Calculated properties

According to r²SCAN+D3(BJ), B$_{3}$V (R$\bar{3}$m) has a density of states within about 0.2 eV of the Fermi level of 0.150 states/eV per atom.